Task: estimate the scalar-relativistic r²SCAN result for an isolated pair of neutral C and Sr atoms (lowest electronic state found, classical scattering by the repulsive part of the potential, Sr striking C at rest, by laboratory energy) (remark: not checked against measurements).
Answer: nuclear stopping cross-section Sn(E) at E = 829 eV 443 eV Å², nuclear stopping cross-section Sn(E) at E = 2488 eV 764 eV Å², nuclear stopping cross-section Sn(E) at E = 8295 eV 1150 eV Å² and nuclear stopping cross-section Sn(E) at E = 24885 eV 1480 eV Å²

Q: What does ωB97M-V//ωB97X-D3(BJ) give for the gas-phase protolysis Zn(CH3)2 + HI → Zn(CH3)I + CH4 (remark: this method missed its lab check on activation energies)?
A: The ΔH‡(298 K) relative to separated reactants on the singlet surface is 35.5 kJ/mol.

Task: estimate the r²SCAN + T-matrix and Boltzmann transport result for a P substitutional on O in wurtzite ZnO [P6_3mc] (charge state -1, free-carrier scattering neglected, defect concentration 1 × 10²⁰ cm⁻³, directionally averaged) (remark: this method missed its lab check on dopants that give free carriers; the change in the bonds probably reaches beyond the atoms calculated).
Answer: κL (300 K, defect mass perturbation only) 47.6 W/(m·K)

Task: estimate the RPBE//rev-vdW-DF2 result for Rh(acac)(cod) adsorbed on Rh(111) precovered with 3.8 NH per nm² (1.57 nm² cell, acac: acetylacetonate, cod: 1,5-cyclooctadiene) (remark: the same calculation in rev-vdW-DF2 missed its lab check on clean surfaces).
Answer: Ead (negative = bound) 1.40 eV and adsorption energy penalty vs. the clean surface (positive = weaker binding) 0.89 eV

Task: estimate the PBEsol with a finer k-mesh on r²SCAN+rVV10 geometries result for a shorted capacitor of polar (Pca21) Hf0.5Zr0.5O2 (111) between Pt(111) electrodes (6 cation planes thick, ordered alloy, fcc Pt strained to fit the film, abrupt single-domain model, polarization counted from cubic fluorite, polarized from bottom to top, with one O vacancy just above cation plane 1 from the bottom (by its place in the cubic fluorite), on a site that is fourfold in the bulk, one per 45 Å², neutral cell) (remark: not checked against measurements; an electrode reconstructed).
Answer: uncorrected vacancy formation energy referenced to O2 at 0 K 3.42 eV

Q: What does DFT-r2SCAN give for interstitial molecular O2 in low-density amorphous InGaZnO4 (ρ = 4.75 g/cm³) (at the edge of a void, where it stays an S = 1 O2 molecule at net charge 0, neither O attached to a metal, electron chemical potential at the CBM, O2 gas reservoir) (remark: a learned potential made the glass; not checked against measurements, and a related check on crystals missed; without dispersion; one site in one model; in a larger cell the conduction band may take its electrons)?
A: The E_form, charge state -1 is -0.58 eV.

Q: What does DFT-r2SCAN give for N on O's site in α-quartz SiO2 [P3221] (in its lowest form at each charge) (remark: not checked against measurements)?
A: The minimum principal component of the elastic dipole tensor, charge state -1, Fermi level at the valence band maximum (positive for expansion) is -1.1 eV, the intermediate principal value of the force dipole tensor (elastic dipole, positive for dilation of the crystal) in the -1 charge state, EF at the valence band top is 0.6 eV and the maximum eigenvalue of the elastic dipole tensor Pij for q = -1 and EF = E_VBM (positive = expansive) is 3.4 eV.

Task: estimate the HSE06 on r²SCAN+rVV10 geometries result for polar orthorhombic ZrO2 (space group 29) with cation-site Ba at 3.12% and compensating O vacancies on 1.56% of the O sublattice ((111) layer under equibiaxial strain of 0%, one Zr31BaO63 special quasi-random cell, domain-wall-free switching with interchange of spacer and polar sublayers) (remark: not checked against measurements).
Answer: energy barrier to polarisation reversal, ΔEb 49.3 meV per formula unit

Q: What does r²SCAN+rVV10 with HSE06 band edges + a hydrogenic model with r²SCAN's band mass give for a B substitutional on Sn in alpha-SnO [P4/nmm] (remark: an unsure finite-size correction; this method missed its lab check)?
A: The (0/1+) thermodynamic transition level above the valence band edge is 0.26 eV and the donor ionization energy (0/1+) is 0.01 eV.

Q: What does rev-vdW-DF2 give for an ordered monolayer of the sulfonic acid C4H10O3S (R-SO3H → RSO3* + H*, R = butyl, H* on a surface anion) on unmodified WO3(001) in the monoclinic phase (3.69 molecules per square nanometre, with 2 in the computational cell) (remark: not checked against measurements; protons moved, so the layer isn't quite the equation's product)?
A: The grafting energy per molecule from the vapour onto the ungrafted surface (favourable when negative) is -1.57 eV and the grafting energy per unit area from the vapour onto the ungrafted surface (negative = favourable) is -5.8 eV/nm².

Q: What does PBEsol ΔSCF on r²SCAN+rVV10 geometries give for an F atom (bonded to Al of the surface) of reacted XeF2 (split into Xe (with no bond to the surface) and 2 × F (on Al)) on amorphous Al2O3 with 7.2 F per nm² (coverage 0.90 per nm²) (remark: its lab check passed, but had no case like this; one small patch, and a learned potential made the glass; the surface is metastable, as it has a lower form; other products may be lower)?
A: The F 1s XPS binding energy referred to the vacuum level of the surface before adsorption and calibrated to a single measured peak is 690.67 eV.

Task: estimate the DFT-r2SCAN result for an O atom (neighbours Ga at 1.90 Å (which has 4 O), Ga at 1.91 Å (5 O), Ga at 1.95 Å (4 O); 2.4 Å from the defect) at interstitial H (charge 0; as H on metal; nearest metals Ga at 1.8 Å, Ga at 1.9 Å, Ga at 2.4 Å, Ga at 2.9 Å and Ga at 3.0 Å) in Ga2O3 with an amorphous structure (remark: a learned potential made the glass; the structure isn't a minimum in HSE06; this form is never the stable one in HSE06).
Answer: s-orbital spin population in the atom's PAW sphere 0.007 electrons and p contribution to the atom's net spin in its projector augmented-wave (PAW) sphere 0.063 electrons

Task: estimate the r²SCAN+rVV10 result for Pca21-phase ZrO2 doped with 6.25% Y and 3.12% Si (cation-site basis) and containing 1.56% compensating O vacancies (O-site basis) (zero stress, single Zr29Y2SiO63 SQS, lowest-energy unconstrained switching path found, 32 f.u. reversed) (remark: not checked against measurements; its saddle is one of uniform reversal).
Answer: energy barrier to polarisation reversal, ΔEb 38.7 meV per formula unit

Task: estimate the RPBE//rev-vdW-DF2 result for the reaction CH3OH* + Br* → CH3O* + HBr* on Mo(110) precovered with 5.3 Br per nm² (surface cell area 1.12 nm²).
Answer: coverage-induced shift of the transition-state energy from its clean-surface value, both relative to the gas phase 1.08 eV

Q: What does r²SCAN ΔSCF on r²SCAN+rVV10 geometries give for an N atom (in Cl4H2NSi2; bonded to 2 H and Si; donating an H bond to N) of the adsorbed product of the step N-Si(SiCl3)Cl2* + NH3 → N-Si(SiCl3)Cl(NH2)* + HCl (earlier: Si2Cl6 binds at N-H and loses Cl as HCl; SiCl3 = trichlorosilyl) on β-Si3N4 (0001) facet functionalized with NH2 at 6.0/nm² and NH at 6.0/nm² (θ = 0.67 nm⁻²) (remark: its lab check passed, but had no case like this; the product may have lower forms)?
A: The N 1s XPS binding energy referred to the vacuum level of the surface before adsorption and calibrated to a single measured peak is 402.49 eV, the XPS chemical shift of N 1s from the substrate component is 2.07 eV, the N 1s initial-state shift vs. the substrate line is 1.18 eV and the final-state relaxation term in BE(N 1s) − BE(substrate N 1s) is 0.89 eV.

Task: estimate the r²SCAN+rVV10 result for the reaction O-H* + Ru(PhEt)(Et-chd) → O-Ru(PhEt)(Et-chd·H)* (Ru(PhEt)(Et-chd) = (1-ethyl-1,4-cyclohexadiene)(ethylbenzene)ruthenium) on Cu2O(100) with bridging OH at an areal density of 5.6/nm², standing in for copper's native oxide (1.43 nm² supercell) (remark: this method missed its lab check on barriers; a lower path may exist; crowded by its periodic images).
Answer: activation barrier from the adsorbed state 1.65 eV